Calculated properties

PW91 predicts that Na4TiSnO6 [C2] (remark: doubtful: it includes the strain energy of another functional's geometry) has a mixing energy relative to Na2TiO3 and Na2SnO3 in the C2/c structure of 21.59 meV/atom.